Computed values

Ge on Si's site next to interstitial F in diamond cubic Si (space group Fd-3m) (net spin 1 μB at charge 0 and 0 μB at charge -1, in a metastable form at charge 0) was studied in HSE (remark: one charge is never the lowest (negative U); the pair isn't bound at some charges; such values missed their lab check), where its effective phonon energy (charge 0, along the 0/-1 configuration coordinate) equals 27 meV, its relaxation energy (charge -1, from the geometry of charge 0) equals 0.21 eV, its Huang Rhys factor (charge -1, from the geometry of charge 0) equals 6.6, its effective phonon energy (charge -1, along the 0/-1 configuration coordinate) equals 32 meV and its emission width at 0 K (electron capture at charge 0) equals 0.20 eV.

The O atom (of those within 4 Å) whose 1s level changes most at an O vacancy holding one H (charge -1; with two electrons trapped on metals) in indium gallium oxide (amorphous, 3 In per 1 Ga) was studied in HSE06 ΔSCF on r2SCAN geometries (remark: not checked against measurements; a learned potential made the glass; most sites may ionize in a larger cell; some sites aren't minima in HSE06; some sites include a lasting rearrangement of the glass; most sites are probably less stable than at charge +1), where its scatter (1σ) of the core-level O 1s binding-energy shift (over 18 sites) equals 0.43 eV.

Within HSE, a substitutional scandium impurity at the hafnium site adjacent to a substitutional yttrium impurity at the zirconium site in HfZrO4 (HZO) (space group No. 7) (polar orthorhombic phase, Hf and Zr in alternate (001) planes, charge -1, spin 1/2, about C1 symmetry, nucleus: Hf with 7 O at 2.03 to 2.26 Å, 4.55 Å from the atom with the most spin) (remark: this charge is never the stable one; the isotropic part lacks core polarization) is found to have a principal ¹⁷⁷Hf hyperfine value (smallest in size) of 2.67 MHz, a principal ¹⁷⁷Hf hyperfine value (middle in size) of 2.75 MHz and a principal ¹⁷⁷Hf hyperfine value (largest in size) of 7.53 MHz.

A substitutional calcium impurity at the gallium site in beta-gallium(III) oxide (space group No. 12) (charge +1, spin 1, on the Ga site with 6 O at a mean 2.00 Å, about C1 symmetry, nucleus: O with 3 Ga at 1.91 to 2.06 Å, 4.92 Å from the atom with the most spin) was studied in HSE, where its principal ¹⁷O hyperfine value (smallest in size) equals -5.75 MHz, its principal ¹⁷O hyperfine value (middle in size) equals -5.87 MHz, its principal ¹⁷O hyperfine value (largest in size) equals -100 MHz and its core-polarization part of the isotropic ¹⁷O hyperfine coupling equals 27.1 MHz.

a regular Si-Si bond with added Cl near the interface of SiO2 on Si0.75Ge0.25(001) strained to Si (1.6 Å into the Si0.75Ge0.25 from interface 1) was studied in HSE (remark: one site in one model; shallow levels aren't counted; the passivant doesn't stay bonded at the defect; the defect moves or rebonds away from this site; its depth differs with its charge), where its stable charge with the Fermi level at the VBM of Si0.75Ge0.25 equals 1 e and its stable charge with the Fermi level at the CBM of Si0.75Ge0.25 equals -1 e.

An O atom (bonded to 1 In, 1 Ga and 2 Zn at 1.90 to 2.15 Å) in non-crystalline In–Ga–Zn oxide with [In]:[Ga]:[Zn] = 1:3:2 (defect-free, quenched sample 6) was studied in r2SCAN with semicore states (remark: such values missed their lab check; a learned potential made the glass), where its quadrupole coupling C_Q of ¹⁷O equals 3.26 MHz.

Within RPBE on r2SCAN geometries, Ni on N's site in Ti2CN (space group I41/amd) (an ordered alloy) (remark: not checked against measurements) is found to have a solution energy (against bulk Ni and N2) of 4.66 eV.

Within r²SCAN, Zn-doped GaSb (F-43m, 2.7×10²⁰ cm⁻³, 1.56% of Ga sites substituted) (periodic array of neutral dopants, at the undoped r2SCAN+rVV10 lattice, no spin-orbit coupling) (remark: not checked against measurements) is found to have a number of free holes per dopant of 1.

Within GGA-PBEsol, Zr interface diffusion at the Ru(0001) ∥ TiN(111) CSL interface (Ti termination) (matched at 16:13 surface cells, rotated by 13.9°, TiN strained by 0.3% and 0.3%) (remark: the same calculation in r2SCAN missed its lab check; an idealized interface) is found to have an energy of the substitutional Zr above the most stable state of Zr there of 0.00 eV and an energy of the pair of substitutional Zr and a vacancy on Ru sites above the most stable state of Zr there of 1.38 eV.

Within r2SCAN+rVV10, the etch reaction LaCl3(s) + 3 H2O(g) → La(OH)3(g) + 3 HCl(g) of bulk LaCl3 (space group P63/m) is found to have an overall reaction energy per atom removed of 5.54 eV.

an N vacancy near the interface of Si3N4 on GaN(1-100) (4.1 Å into the amorphous Si3N4 from interface 2, at a site bonded to 3 Si) was studied in HISS (remark: one site in one model; one charge is only metastable; the same calculation in HSE06 missed its lab check), where its transition level above valence band of GaN (+1/0) equals 4.23 eV, its transition level above valence band of GaN (+1/-1) equals 4.25 eV and its transition level above valence band of GaN (0/-1) equals 4.26 eV.

the gas-phase ligand exchange Ir(acac)(cod) + SiH3N(CH3)2 → Ir(N(CH3)2)(cod) + SiH3OC(CH3)(CHC(CH3)(O)) (acac: acetylacetonate, cod: 1,5-cyclooctadiene) was studied in ωB97X-D3(BJ), where its reaction entropy at 298 K and 1 bar equals 17.4 J/(mol K) and its zero-point contribution to the reaction enthalpy equals -3.1 kJ/mol.

An O atom (bonded to 2 In and 2 Zn; 3.91 Å from the defect) at an O vacancy holding one H (charge -1; as H on metal; the missing O was bonded to 1 In and 3 Zn; nearest metals Zn at 1.5 Å, Zn at 1.9 Å, In at 2.2 Å, Zn at 2.7 Å and Zn at 2.9 Å) in indium zinc oxide (amorphous, 1 In per 3 Zn) was studied in r²SCAN (remark: not checked against measurements; a learned potential made the glass; it may ionize in a larger cell; metals trap two of the electrons, and in HSE06 such forms are almost never as stable as charge +1; without the cell's charged background, about 0.2 eV higher per unit of positive charge; with the core hole its sign may differ), where its initial-state O 1s binding-energy shift (relative to its element's mean in the defect-free film) equals 0.48 eV and its initial-state O 1s binding-energy shift (relative to the same atom without the defect) equals 0.04 eV.

Within transition-state theory with Eckart tunneling on PW6B95-D3(BJ)//ωB97X-D3(BJ), the gas-phase abstraction Al(CH3CH(CH3)O)(CH3)2 + O → Al(CH3CH(CH2)O)(CH3)2 + OH (remark: in ωB97M-V at 300 °C it's limited by collisions, so only an upper bound; overstated, as the saddle lies below the reactants; the pair may be trapped as a complex) is found to have a log10 of the rate constant in cm³ molecule⁻¹ s⁻¹ (100 °C, high-pressure limit) of -9.3, a log10 of the rate constant in cm³ molecule⁻¹ s⁻¹ (200 °C, high-pressure limit) of -9.2, a log10 of the rate constant in cm³ molecule⁻¹ s⁻¹ (300 °C, high-pressure limit) of -9.2 and a log10 of the rate constant in cm³ molecule⁻¹ s⁻¹ (400 °C, high-pressure limit) of -9.1.

Within r2SCAN with half a core hole, an O atom (neighbours Ga at 1.86 Å (which has 3 O), Zn at 1.99 Å (4 O), In at 2.09 Å (5 O); 2.78 Å from the defect) at an O vacancy (charge 0; the missing O was bonded to 2 Ga and 1 Zn; nearest metals Ga at 1.3 Å, Ga at 1.5 Å, Zn at 3.1 Å, Ga at 3.9 Å and In at 3.9 Å) in amorphous InGaZnO4 with a low mass density of 5.24 g cm⁻³ (remark: such values missed their lab check; a learned potential made the glass) is found to have a shift of the onset of the O K-edge absorption (relative to the same atom without the defect) of -0.45 eV and a shift of the centroid of the O K-edge absorption (relative to the same atom without the defect) of -0.23 eV.

Within r2SCAN + transition-state theory, interstitial hydrogen in amorphous SnO2 (156-atom sample no. 3) (remark: a learned potential made the glass; the activation energy is too high, to judge by measurements on In-Ga-Zn oxides) is found to have an activation energy of the defect's diffusivity (charge +1, 100 to 400 °C) of 1.12 eV and a log10 of the diffusivity's Arrhenius prefactor in cm²/s (charge +1, 100 to 400 °C) of -2.7.

the conversion of adsorbed NH3 and adsorbed bromine into adsorbed NH2 and adsorbed HBr on Hf/N-terminated HfN(100) was studied in RPBE//rev-vdW-DF2 (remark: freeing the products takes more than this barrier; only an estimate, as no saddle converged; a reactant or product has no intact minimum), where its activation barrier from the separately adsorbed reactants equals 2.19 eV.

Within PBE0-D3(BJ)/SMD//B3LYP-D4, the aqueous cleavage of the Si-Si bond of SiF3-SiH2CH3 (a cluster model of carbon-doped silicon) by F⁻ (3 further explicit waters, etchant at 1 mol/L, associative path) (remark: this method missed its lab check) is found to have a Gibbs energy barrier at 25 °C (largest rise from the reactants or any minimum reached first) of 98.0 kJ/mol and a log10 of the Eyring rate per bond in s⁻¹ (25 °C, 1 mol/L of etchant) of -4.4.

A substitutional osmium impurity at the gallium site in GaP (gallium phosphide) (net spin 2 μB at charge -1 and 3 μB at charge -2) was studied in DD-r2SCAN (remark: the spin is unsure), where its transition level above valence band (-1/-2) equals 1.98 eV and its transition level below conduction band (-1/-2) equals 0.38 eV.

A neutral As atom on Si's site in clean Si(001)-(2×1) capped with a single atomic layer of Ge (2.36 nm² cell) was studied in rev-vdW-DF2//r2SCAN+rVV10 (remark: r2SCAN+rVV10 missed its lab check; may include the trapping of the dopant's carrier; the reference's carrier lies at the surface, so it depends on that one's depth), where its segregation energy from the ninth atomic layer to the second atomic layer (negative if favourable) equals -0.52 eV.

Within r2SCAN+rVV10//rev-vdW-DF2, the reaction Al(MeCp)Cl* → AlCl* + (MeCp)* on Al-terminated D023-ZrAl3(110) (remark: this method puts whole depositions too far uphill) is found to have a reaction energy (each species adsorbed separately) of 0.22 eV.

Within LDA, a bilayer of WSiGeN4 (N-Ge-N-W-N-Si-N from the bottom) on WSi2N4 in AbBcBbA BcCaCcB stacking (sites lettered from the bottom, anions in capitals, strained to a common lattice) (remark: not checked against measurements) is found to have an interlayer spacing between the facing atomic planes of 2.905 Å, an electrostatic potential step (vacuum above minus below) of 678.6 mV, an interlayer shear mode of rigid layers of 15.3 cm-1 and an interlayer breathing mode of rigid layers of 23.2 cm-1.

An O atom (neighbours Ga at 1.88 Å (which has 5 O), Zn at 1.91 Å (4 O), Ga at 2.01 Å (5 O)) in amorphous Ga-Zn oxide (Ga:Zn = 5:1) (defect-free, quenched sample 3) was studied in HSE06 ΔSCF on r2SCAN geometries (remark: not checked against measurements; a learned potential made the glass), where its core-level O 1s binding-energy shift (relative to its element's mean in the defect-free film) equals -0.79 eV.

the homogeneous gas reaction in which ReCl5 and AlI3 swap ligands to yield ReCl4I and AlClI2 was studied in ωB97X-D3(BJ), where its Re-Cl distance (reacting bond in the first reactant) equals 2.29 Å, its Re-Cl Mayer bond order (reacting bond in the first reactant) equals 1.04, its Hirshfeld charge on the Re in the first reactant equals 0.46 e, its Al-I distance (reacting bond in the second reactant) equals 2.43 Å, its Al-I Mayer bond order (reacting bond in the second reactant) equals 1.29 and its Hirshfeld charge on the Al in the second reactant equals 0.35 e.

Within r²SCAN, a substitutional rhenium impurity at the gallium site in CuAu-type InGaAs2 (an ordered alloy, in its lowest form at each charge) (remark: not checked against measurements) is found to have a lowest principal value of the elastic dipole (positive if it expands the crystal) (charge 0) of -0.7 eV, a middle principal value of the elastic dipole (positive if it expands the crystal) (charge 0) of -0.7 eV and a highest principal value of the elastic dipole (positive if it expands the crystal) (charge 0) of -0.3 eV.

SiBrI3 adsorbed on the (110) facet of tetragonal-phase MoSi2 terminated by molybdenum and silicon was studied in optB88-vdW//rev-vdW-DF2 (remark: the same calculation in rev-vdW-DF2 missed its lab check on binding energies), where its harmonic free energy of adsorption at 10 Pa (200 °C) equals -1.82 eV, its harmonic free energy of adsorption at 10 Pa (300 °C) equals -1.54 eV and its harmonic free energy of adsorption at 10 Pa (400 °C) equals -1.27 eV.

a-In-Zn-O (In:Zn = 5:1) containing an O_i defect (at a site where it rests at charge 0 as a peroxide ion, with O bonded to In at 2.12 Å, In at 2.19 Å, and O bonded to In at 2.18 Å, In at 2.42 Å) was studied in HSE06 (relaxed in HSE06) (remark: a learned potential made the glass; not checked against measurements, and a related check on crystals missed; the RPA puts such levels lower in energy; one site in one model), where its transition level below conduction band (0/-2) equals 0.36 eV.

Within optB88-vdW on rev-vdW-DF2 geometries, an ordered monolayer of the carboxylic acid C7H5F9O2 (R-COOH → RCOO* + ½ H2, R = 1H,1H,2H,2H-perfluorohexyl) on clean platinum (111) surface (3.75 molecules per nm², 1 per cell) (remark: not checked against measurements; noisy by about 0.05 eV) is found to have a work function of the uncoated surface of 5.98 eV.

A substitutional gold impurity at the gallium site in GaAs (gallium arsenide) (charge +1, spin 3/2, about C3v symmetry, nucleus: As with 4 Ga at 2.45 to 2.46 Å, 6.17 Å from the atom with the most spin, mean of 3 alike) was studied in HSE (remark: the ground state is unsure; the isotropic part lacks core polarization; in a test radical the isotropic part was over 25% off the all-electron value), where its principal ⁷⁵As hyperfine value (smallest in size) equals 3.90 MHz, its principal ⁷⁵As hyperfine value (middle in size) equals 4.30 MHz and its principal ⁷⁵As hyperfine value (largest in size) equals 18.8 MHz.

Within HSE06 + one-dimensional multiphonon theory, Ta on Cd's site in zinc-blende CdTe (space group F-43m) (net spin 0 μB at charge +3 and 1 μB at charge +2) (remark: other routes probably dominate; such values missed their lab check badly, and real capture can be far faster) is found to have a direct multiphonon capture cross-section at 300 K (hole capture at charge +2) of 4.3e-23 cm², a direct multiphonon capture cross-section at 150 K (hole capture at charge +2) of 8.1e-24 cm², a direct multiphonon capture cross-section at 450 K (hole capture at charge +2) of 8.5e-23 cm², a direct multiphonon capture coefficient at 300 K (hole capture at charge +2) of 5.6e-16 cm³/s and an activation energy of the capture cross-section near 300 K (hole capture at charge +2) of 0.05 eV.

An O atom (bonded to 2 In and 2 Zn; 3.86 Å from the defect) at an O vacancy holding one H (charge -1; as H on metal; the missing O was bonded to 4 In; nearest metals In at 1.7 Å, In at 1.8 Å, In at 2.2 Å, In at 2.4 Å and Zn at 3.2 Å) in non-crystalline In–Ga–Zn oxide with [In]:[Ga]:[Zn] = 5:1:3 was studied in LAK on r2SCAN geometries (remark: such values missed their lab check; a learned potential made the glass; it may ionize in a larger cell; metals trap two of the electrons, and in HSE06 such forms are almost never as stable as charge +1), where its quadrupole coupling C_Q of ¹⁷O equals 2.64 MHz.

Within r2SCAN+rVV10, antipolar orthorhombic (Pbca) ZrO2 with La on 6.25% of the cation sites and Ta on 6.25% of the cation sites (clamped to the polar phase's (001) plane at 0% biaxial strain, in its own lowest orientation, one quasi-random Zr28La2Ta2O64 cell) (remark: not checked against measurements) is found to have a shortest edge of the pseudocubic cell of 5.068 Å, a middle edge of the pseudocubic cell of 5.097 Å and a longest edge of the pseudocubic cell of 5.290 Å.